Simulation summary

r2SCAN+rVV10 shifted to the HSE06 gap predicts that FrNaBr2 (space group P4/nmm) has a refractive index perpendicular to the c axis at 589 nm of 1.69 and a real part of the refractive index for E ∥ c at 589 nm of 1.70.
r2SCAN+rVV10 shifted to the HSE06 gap gives NdSeCl (space group Pnma) a refractive index along the a axis at 589 nm of 2.28, a refractive index n_b at 589 nm of 2.37 and a real part of the refractive index for E ∥ c at 589 nm of 2.54.
r2SCAN+rVV10 shifted to the HSE06 gap gives C14H10N4O3 (space group P-1) an index of refraction at 589 nm along a principal axis tilted 50° from b of 1.54, a refractive index at 589 nm at 42° to the c axis of 2.39 and a n(589 nm) at 45° from the a axis of 3.13.
r2SCAN shifted to the HSE06 gap predicts that NaAsTeO₅ (space group No. 2) has a refractive index at 589 nm at 27° to the c axis of 1.81, a n(589 nm) at 46° from the a axis of 1.96 and an index of refraction at 589 nm along a principal axis tilted 21° from b of 1.98.